[RPBE-D3//r²SCAN+rVV10] acetone adsorbed on diamond(100)-(2×1), with one H on each dimer atom, coverage 0.99 per nm², intact (remark: not checked against measurements): energy of adsorption, negative when adsorption is favorable = -0.31 eV